Simulation summary

Crystal, Space group, Case, Functional, Result
CrB-type calcium monosilicide, -, "Sb_Si, 6.25% Sb", PBEsol, unit-cell parameter a 4.493 Å; cell parameter along the b axis 10.73 Å; unit cell dimension c 3.882 Å; average bond length at the dopant site (2 nearest neighbors) 2.708 Å; change in cell volume per atom 1.407 %
TiNbO4, "I-4m2, tetragonal", "(100) surface, 7.8 Å film", MACE-MPA-0 (machine-learned potential), specific surface energy 0.66 J/m²
Ge4H, -, "nanosheet, with Cl for the outermost H", HSE06, calculated minimum direct band gap 0.697 eV
Cu2InGaO4, "P-3m1, trigonal", "V_O (q = 0) (next to 1 Cu and 3 Ga), 32-atom cell", PBEsol, average outward relaxation of the first-neighbor shell around the defect -0.085 Å; maximum atomic displacement in the host lattice 0.497 Å